Simulation summary

At the PET-OMAD-S (machine-learned potential) level, Mg2La2Sb2N in I4/mmm (remark: without LO-TO splitting) shows a highest optical phonon frequency at Γ of 345 cm⁻¹. At the PET-OMat-S (machine-learned potential) level, PdAuBi4 in #14 (remark: without LO-TO splitting) shows a highest optical phonon frequency at Γ of 151 cm⁻¹. According to DFT-PBEsol, BeOsSi in #107 (remark: without LO-TO splitting) has a highest optical phonon frequency at Γ of 582 cm⁻¹. At the DFT-PBEsol level, TaIrAl in #189 (remark: without LO-TO splitting) shows a highest optical phonon frequency at Γ of 348 cm⁻¹. At the SevenNet-0+D3(BJ) (machine-learned potential) level, K2AuCoO4 in Amm2 (remark: without LO-TO splitting) shows a highest optical phonon frequency at Γ of 578 cm⁻¹. According to EAM (force field), Fe3Ni7 in #12 (remark: without LO-TO splitting) has a highest optical phonon frequency at Γ of 445 cm⁻¹. At the MEAM (force field) level, V2Pt3 in I4/mmm (remark: without LO-TO splitting) shows a highest optical phonon frequency at Γ of 411 cm⁻¹. At the SevenNet-l3i5 (machine-learned potential) level, Pd7Ag2 in P-31m (remark: without LO-TO splitting) shows a highest optical phonon frequency at Γ of 181 cm⁻¹. At the DFT-PBEsol level, Rh2Ni3 in #166 (remark: without LO-TO splitting) shows a highest optical phonon frequency at Γ of 285 cm⁻¹. At the DFT-PBEsol level, Ni2CuAl4 in Amm2 (remark: without LO-TO splitting) shows a highest optical phonon frequency at Γ of 349 cm⁻¹. According to DFT-PBEsol, Sr8Ca in #139 (remark: without LO-TO splitting) has a highest optical phonon frequency at Γ of 115 cm⁻¹. According to DFT-PBEsol, Al2B3As3Sb2 in #44 (remark: without LO-TO splitting) has a highest optical phonon frequency at Γ of 593 cm⁻¹.